r2SCAN predicts that Zr₃DyN₂ (space group Amm2) (remark: 4f moments left out) has a magnetic moment of 0.0 μB/atom.
r2SCAN+U gives Ba₂MnO₆H₆ (space group P2₁/c) a magnetic moment of 0.0 μB/atom.
r2SCAN+rVV10 gives FeBSe₃ (space group Pnnm) a magnetic moment of 0.0 μB/atom.
r2SCAN+U gives IrNiO₄ (space group Cmmm) a magnetic moment of 0.0 μB/atom.
r2SCAN gives cupric molybdate-III (space group P1̄) a magnetic moment of 0.0 μB/atom.
r2SCAN+rVV10 predicts that GeSb₂Se₆ (space group C2/m) has a magnetic moment of 0.0 μB/atom.
HSE06 gives MoNbBa₂O₆ (space group R3̄m) a magnetic moment of 0.0 μB/atom.
r2SCAN+rVV10 gives BiGaCdSe (space group P6₃mc) a magnetic moment of 0.0 μB/atom.